| formula | symmetry | theory | remark | enthalpy of mixing ΔH_mix from the F-43m end members BN and BP [meV atom⁻¹] |
|---|---|---|---|---|
| B2PN | P-4m2 | PET-MAD-S 1.6 (machine-learned potential) | - | 589.8 |
| B4P3N | P-43m | TPSS | doubtful: it includes the strain energy of another functional's geometry | 347.7 |
| B4PN3 | P-43m | revPBE | doubtful: it includes the strain energy of another functional's geometry | 479.4 |